First-principles data

With B2GP-PLYP-D3(BJ)//ωB97X-D3(BJ), we obtain for the gas-phase dissociative ionization e⁻ + MgCp2(OH2) → MgCp2 + H2O⁺ + 2 e⁻ (remark: not checked against measurements) a 0 K thermochemical limit for the reaction of 12.70 eV.